compound & method & remark & result \\
\hline
the gas-phase abstraction Sb(N(CH3)2)3 + H → Sb(CH3NCH2)(N(CH3)2)2 + H2 & ωB97M-V//ωB97X-D3(BJ) & - & ΔrH(298 K) -56.6 kJ mol⁻¹; reaction Gibbs energy ΔrG at 100 °C and 1 bar -68.2 kJ mol⁻¹; reaction Gibbs energy ΔrG at 200 °C and 1 bar -71.6 kJ mol⁻¹; reaction Gibbs energy ΔrG at 300 °C and 1 bar -75.2 kJ mol⁻¹; reaction Gibbs energy ΔrG at 400 °C and 1 bar -78.9 kJ mol⁻¹ \\
the gas-phase oxidative addition Ni(CO)3 + HBr → NiHBr(CO)3 & CCSD(T)//ωB97X-D3(BJ) & the same calculation in ωB97M-V missed its lab check on transition metals' reaction enthalpies; a large T1 diagnostic & ΔrH(298 K) -18.7 kJ mol⁻¹ \\